Calculated properties

Ta2Pt2Se5Te3 (space group P3m1) / HSE06+D3(BJ) / density of states within about 0.4 eV of the Fermi level 0.340 states/eV per atom
Nb2GaN (space group P63/mmc) / MVS / density of states within about 0.4 eV of the Fermi level 0.445 states/eV per atom
SrAu2ZnSn (space group I-4m2) / DFT-PBEsol / density of states within about 0.4 eV of the Fermi level 0.453 states/eV per atom
La2Ni2GeAs (space group Amm2) / DFT-PBEsol / density of states within about 0.4 eV of the Fermi level 0.720 states/eV per atom
Ru3NiAl6 (space group Amm2), neutral Ru vacancy (next to 9 Al, 4 Ni and 1 Ru), 30-atom cell / DFT-PBEsol / density of states within about 0.4 eV of the Fermi level 0.307 states/eV per atom
ordered Hf0.5Ti0.5Al (space group P4/mmm) / vdW-DF-cx / density of states within about 0.4 eV of the Fermi level 0.805 states/eV per atom
CuAuSn (space group I4/mmm), indium incorporated on the gold sublattice, 1 out of 10 / vdW-DF-cx / density of states within about 0.4 eV of the Fermi level 0.316 states/eV per atom
Co2Sn13 (space group P-1), germanium incorporated on the tin sublattice (site 1 of 7), 1 out of 26 / DFT-PBEsol / density of states within about 0.4 eV of the Fermi level 0.431 states/eV per atom
T1-pentamolybdenum trisilicide, antimony incorporated on the silicon sublattice (next to 8 Mo and 2 Si), 1 out of 18 / r²SCAN-L / density of states within about 0.4 eV of the Fermi level 0.675 states/eV per atom
Ca5NbN4F2 (space group Amm2), antimony incorporated on the niobium sublattice, 1 out of 4 / r²SCAN+D3(BJ)-ATM (remark: doubtful: the cells may differ in a second way, such as a distortion that only some of them made, so their differences needn't come from the stated change) / density of states within about 0.4 eV of the Fermi level 0.156 states/eV per atom
Au4AgIn (space group C2/m) / N12 / density of states within about 0.4 eV of the Fermi level 0.288 states/eV per atom
Pt9InSn2 (space group P4/mmm), neutral tin monovacancy, 24 atoms per supercell / DFT-r2SCAN / density of states within about 0.4 eV of the Fermi level 0.640 states/eV per atom
ScCu2O4 (space group C2/c), magnesium incorporated on the scandium sublattice, 1 out of 4 / DFT-PBEsol (remark: doubtful: it relaxed to a cell whose proportions differ from the given one's by over 8%) / density of states within about 0.4 eV of the Fermi level 0.431 states/eV per atom / spin polarisation near the Fermi level 11.38 % / net spin moment of the cell 1.362 μB / largest spin moment on one atom 0.209 μB
Zr2Ta2WC5 (space group C2/m) / optB88-vdW / density of states within about 0.4 eV of the Fermi level 0.285 states/eV per atom
Hf5Zr2C3N4 (space group Cm) / AM05 / density of states within about 0.4 eV of the Fermi level 0.243 states/eV per atom
Ni4AuGa3 (space group P4/mmm), neutral gold monovacancy, 32 atoms per supercell / DFT-r2SCAN / density of states within about 0.4 eV of the Fermi level 0.494 states/eV per atom